Simulation summary

Cu₂Ni₅La₅ (space group C2/m, No. 12), point defect Ca_La (11-fold site), 1/15 substitution by DFT (PBEsol) → density of states within about 0.4 eV of the Fermi level 0.679 states/eV per atom
D019 Ir₃W by LAK → density of states within about 0.4 eV of the Fermi level 0.539 states/eV per atom
K2NbCl6 (space group P4/mnc), Br substituting for Cl (1-fold site), 1 in 24 by DFT (r2SCAN) → density of states within about 0.4 eV of the Fermi level 0.808 states/eV per atom
SrMg2Sn2 (space group Cmme), Pb substituting for Sn (4-fold site), 1 in 12 by DFT (r2SCAN) → density of states within about 0.4 eV of the Fermi level 0.190 states/eV per atom
Ga₃AgBa₂ (space group Fmmm, No. 69), point defect Hf_Ba (next to 2 Ag and 10 Ga), 1/8 substitution by r²SCAN+SOC → density of states within about 0.4 eV of the Fermi level 0.464 states/eV per atom
Sn₄InPd₃Sr₂ (space group P4̄m2, No. 115), point defect V_Pd⁰ (8-fold site), 30-atom supercell by hybrid DFT (HSE06) → density of states within about 0.4 eV of the Fermi level 0.366 states/eV per atom
In₃Pd₂Sr₂ (space group C2/m, No. 12), point defect Sn_In (4-fold site), 1/12 substitution by vdW-DF2 → density of states within about 0.4 eV of the Fermi level 0.512 states/eV per atom
Cr3Si-type Nb₃Si, point defect Ge_Si, 1/8 substitution by hybrid DFT (HSE06) → density of states within about 0.4 eV of the Fermi level 0.840 states/eV per atom
RhNb (space group P4/mmm, No. 123), point defect Pt_Rh, 1/16 substitution by DFT (r2SCAN) → density of states within about 0.4 eV of the Fermi level 0.826 states/eV per atom
InY₄Se₂S (space group I4/mmm, No. 139) by HSEsol → density of states within about 0.4 eV of the Fermi level 0.234 states/eV per atom, shear modulus (Hill average) 47.52 GPa, Young's modulus (Hill average) 118.8 GPa, elastic constant C11 193.0 GPa, elastic constant C12 22.09 GPa, elastic constant C13 20.38 GPa
Hf3Zr2C2N3 (space group I4mm) by DFT (PBEsol) → density of states within about 0.4 eV of the Fermi level 0.250 states/eV per atom
Ir₄WTa₃ (space group Pmmm, No. 47), point defect Pt_Ir (next to 4 Ir, 6 Ta and 2 W), 1/16 substitution by r²SCAN+SOC → density of states within about 0.4 eV of the Fermi level 0.600 states/eV per atom